Simulation summary

amorphous B0.8Nb0.2O1.7 on Si | dielectric-dependent PBE0 (remark: a learned potential made the glass; this method failed its lab check) | theoretical Eg,ins: 7.408 eV
monolayer MoSe2 on TaC(100) | r2SCAN+rVV10 with HSE06 band edges (remark: this method failed a lab check: a barrier's change between two contacts, against spectra) | φBn: 0.309 eV | φBp: 1.496 eV
rock-salt MgO(100)/tetragonal FeF2(110) interface | r2SCAN+rVV10 | interfacial work of separation: 1.14 J m⁻² | shortest distance across the interface: 1.96 angstrom | interface dipole (ID): -1.99 eV
hexagonal WC(10-10)/cubic In2O3(110) interface | r2SCAN+rVV10 (remark: this method failed a lab check: work of separation) | interfacial work of separation: 1.82 J m⁻²
P_As at the AlAs/GaAs(001) interface, 1.56×10¹⁴ per cm² | r2SCAN | energy for As-site substitution in the GaAs interior with respect to the main interfacial site: 0.11 eV | energy at the As site in the seventh atomic layer of GaAs relative to the main interface site: 0.11 eV | energy to move the dopant from the main interface site to the As site in the third atomic layer of GaAs: 0.11 eV | relative energy when substituting for As in the first GaAs atomic layer (main interface site = 0): 0.05 eV | ΔE (substituting for As in AlAs atomic layer 2, relative to the main interface site): 0.00 eV | energy for As-site substitution in the AlAs interior with respect to the main interfacial site: 0.00 eV
AlxGa1−xSb (x = 0.375)/AlxGa1−xSb (x = 0.625), pseudomorphic on Al0.375Ga0.625Sb(001) | HSE06 + SOC | conduction band discontinuity ΔEc (positive if higher in Al0.625Ga0.375Sb): 0.148 eV | valence band discontinuity ΔEv (positive if higher in Al0.375Ga0.625Sb): 0.112 eV | theoretical energy gap of Al0.375Ga0.625Sb: 1.048 eV | theoretical energy gap of Al0.625Ga0.375Sb: 1.308 eV
Fm-3m ScB12(111) on R-3m Bi2Se3(0001) | r2SCAN+rVV10 (remark: this method failed a lab check: work of separation) | interfacial work of separation: 0.94 J m⁻²
AlB2-type YSi2(10-10)/tetragonal Cs2HgO2(001) | r2SCAN+rVV10 with HSE06 band edges (remark: this method failed a lab check: a barrier's change between two metals on one substrate) | φBn: 2.64 eV | φBp: 0.77 eV
HfO2/GaN insulator-semiconductor interface | r2SCAN with hybrid band edges (remark: a learned potential made the glass; this method failed a lab check: barrier for electrons) | conduction band offset (HfO2 relative to GaN): 2.057 eV; vs experiment: the interface of GaN with HfO2: conduction band offset = 2.5 eV (HfO2's edge is the higher, plasma oxidation of Hf, XPS)
orthorhombic CaCl2(010)/trigonal MgI2(0001) interface | r2SCAN+rVV10 | interfacial work of separation: 0.12 J m⁻² | shortest distance across the interface: 3.63 angstrom | interface dipole (ID): 0.34 eV
Ru on an AlGaN2(0001) substrate | r2SCAN with HSE06 band edges (remark: this method failed its lab check) | φBn: 2.46 eV | φBp: 1.72 eV
HfO2 covered by largely disordered NiZr, interfacial oxygen 7 nm⁻² | r2SCAN (remark: a learned potential made the glass; this method failed its lab check) | EWF: 3.724 eV
Ti5Si3(10-11)/Si(001) contact with Te dopant atoms on interfacial Si sites, 1.69×10¹⁴ per cm² | r2SCAN (remark: the contact is strongly strained; a lone dopant may differ; an idealized interface; this method failed its lab check) | ΔE vs. main interface site (Si site, Si interior): 1.25 eV | E(Si site, 7th Si atomic layer) − E(main interface site): 1.18 eV | E(Si site, 3rd atomic layer of Si) − E(main interface site): 0.15 eV | E_rel (substitutional, Si atomic layer 2, main interface site = 0): 0.00 eV | ΔE vs. main interface site (Si site, atomic layer 1 of Si): 0.17 eV | relative energy E_rel at the silicon site in the 4th atomic plane of Ti5Si3 (main interface site as reference): 0.15 eV
InAs1−xPx (x = 0.25)/InAs1−xPx (x = 0.0625), pseudomorphic on GaSb(001) | HSE06 + SOC | conduction band discontinuity ΔEc (positive if higher in InAs0.9375P0.0625): -0.091 eV | valence band discontinuity ΔEv (positive if higher in InAs0.75P0.25): -0.041 eV | theoretical energy gap of InAs0.75P0.25: 0.435 eV | theoretical energy gap of InAs0.9375P0.0625: 0.303 eV
tetragonal ZrO2(001)/fcc Ni(100) interface | r2SCAN+rVV10 (remark: this method missed its lab check) | film material's bulk k-value (static, out-of-plane): 18.1 | surface-normal component of the film material's bulk electronic dielectric tensor: 4.73
cubic InAs(110)/tetragonal InGaSb2(100) [zincblende (110)] interface | HSE06 (remark: not checked against measurements) | valence band discontinuity ΔEv (positive if higher in InAs): -0.72 eV | conduction band discontinuity ΔEc (positive if higher in InAs): -0.54 eV
La(111)–Mo2N(001) interface | r2SCAN+rVV10 (remark: this method failed its lab check) | interfacial work of separation: 2.88 J m⁻² | work of adhesion Wad (at most 2γ_metal): 1.70 J m⁻² | wetting angle θ: 0 degrees
Hg0.0625Zn0.375Cd0.5625S0.1875Se0.8125/Hg0.5Cd0.5S0.6875Se0.3125, pseudomorphic on InP(001) | HSE06 + SOC | conduction band discontinuity ΔEc (positive if higher in Hg0.5Cd0.5S0.6875Se0.3125): -0.678 eV | valence band discontinuity ΔEv (positive if higher in Hg0.0625Zn0.375Cd0.5625S0.1875Se0.8125): -0.035 eV | theoretical energy gap of Hg0.0625Zn0.375Cd0.5625S0.1875Se0.8125: 1.612 eV | theoretical energy gap of Hg0.5Cd0.5S0.6875Se0.3125: 0.899 eV
W in Au | r2SCAN | change in stacking fault energy per unit solute concentration: 4.327 mJ/m² per at.% | SF energy of the undoped metal: 32.428 mJ/m² | excess volume per solute atom: -1.040 Å3
hexagonal NiSb(10-11)/rock-salt KF(100) | r2SCAN+rVV10 with HSE06 band edges (remark: this method failed a lab check: a barrier's change between two metals on one substrate) | φBn: 2.90 eV | φBp: 5.50 eV
β-(AlxGa1−x)2O3 (x = 0.125)/β-(AlxGa1−x)2O3 (x = 0.625), pseudomorphic on β-Al0.25Ga1.75O3(001) | a dielectric-dependent hybrid + SOC | conduction band discontinuity ΔEc (positive if higher in β-Al1.25Ga0.75O3): 0.935 eV | theoretical energy gap of β-Al0.25Ga1.75O3: 5.297 eV | theoretical energy gap of β-Al1.25Ga0.75O3: 6.407 eV
monoclinic La2Si2O7(001)/rhombohedral RbDyO2(10-11) interface | r2SCAN+rVV10 | interfacial work of separation: 1.31 J m⁻² | shortest distance across the interface: 2.09 angstrom | interface dipole (ID): 2.53 eV
Fdd2 Au2O3(010) on R-3 CaSnF6(01-12) | r2SCAN+rVV10 with HSE06 band edges | valence band discontinuity ΔEv (positive if higher in Au2O3): 3.47 eV | conduction band discontinuity ΔEc (positive if higher in Au2O3): -2.00 eV
monoclinic As2Te3(100)/monoclinic Y2SiO5(11-1) interface | r2SCAN+rVV10 | interfacial work of separation: 0.34 J m⁻² | shortest distance across the interface: 2.73 angstrom | interface dipole (ID): 0.34 eV
rock-salt InTe(111)/C15 YNi2(111) interface | r2SCAN+rVV10 | interfacial work of separation: 2.62 J m⁻² | shortest distance across the interface: 2.47 angstrom | contact potential across the interface: 1.75 eV
RuZn3 on a CdZnTe2(001) substrate | r2SCAN with HSE06 band edges (remark: this method failed its lab check) | φBn: 0.55 eV | φBp: 0.93 eV
orthorhombic KO(110)/orthorhombic AgCuS(010) interface | r2SCAN+rVV10 | interfacial work of separation: 0.59 J m⁻² | shortest distance across the interface: 1.84 angstrom | interface dipole (ID): -2.54 eV
SrZrO3/BaZrO3, pseudomorphic on LaInO3(001) | a dielectric-dependent hybrid + SOC (remark: this method failed a lab check: barrier for electrons) | conduction band discontinuity ΔEc (positive if higher in BaZrO3): -0.515 eV
tetragonal FePt(100)/orthorhombic ThS2(001) interface | r2SCAN+rVV10 | shortest distance across the interface: 2.27 angstrom | interface dipole (ID): 0.31 eV
InP/GaAs1−xSbx (x = 0.25), pseudomorphic on InP(001) | HSE06 + SOC | conduction band discontinuity ΔEc (positive if higher in GaAs0.75Sb0.25): -0.055 eV | valence band discontinuity ΔEv (positive if higher in InP): -0.729 eV | theoretical energy gap of InP: 1.384 eV | theoretical energy gap of GaAs0.75Sb0.25: 0.600 eV
Ag(111)–BeAl2O4(100) interface | r2SCAN+rVV10 (remark: this method failed a lab check: a work of adhesion's change between two substrates) | interfacial work of separation: 1.14 J m⁻² | work of adhesion Wad (at most 2γ_metal): 1.14 J m⁻² | wetting angle θ: 94 degrees
Pbam Y4C5(110) on Pm-3n Mo3Ge(100) | r2SCAN+rVV10 | interfacial work of separation: 2.82 J m⁻² | shortest distance across the interface: 1.99 angstrom | contact potential across the interface: -0.36 eV